Calculations on a freestanding sheet of Br<sub>6</sub>CdNi<sub>2</sub> with PBE+U yield an ionization potential of 6.70 eV. With RPBE, we obtain for a freestanding sheet of MoS<sub>4</sub>W (-0.75% biaxial strain in its plane) an ionization potential of 5.64 eV.